First-principles data

LDA gives CsIBr6 (R-3m) (remark: without LO-TO splitting) a highest Γ-point phonon frequency of 186 1/cm.
HSE06 predicts that Mg5Se2Te3 (I-4m2) (remark: without LO-TO splitting) has a highest Γ-point phonon frequency of 303 1/cm.
PET-OMat-S (machine-learned potential) predicts that VTaNb (I4mm) (remark: without LO-TO splitting) has a highest Γ-point phonon frequency of 196 1/cm.
PBEsol predicts that Ga2AlAsSb2 (I-4m2) (-2% axial strain in the [110] direction) (remark: without LO-TO splitting) has a highest Γ-point phonon frequency of 279 1/cm.
PBEsol gives TaNi (P4/nmm) (+0.75% biaxial strain parallel to (001)) (remark: without LO-TO splitting) a highest Γ-point phonon frequency of 224 1/cm.
rVV10 gives Hf2SnPtSe8 (P2/m) (-1.2% axial strain in the [100] direction) (remark: without LO-TO splitting) a highest Γ-point phonon frequency of 221 1/cm.
optB88-vdW predicts that HgF2 (Pnma) (remark: without LO-TO splitting) has a highest Γ-point phonon frequency of 373 1/cm.
PBEsol gives yavapaiite-type BaGeP2O8 (C2/m) (remark: without LO-TO splitting) a highest Γ-point phonon frequency of 1154 1/cm.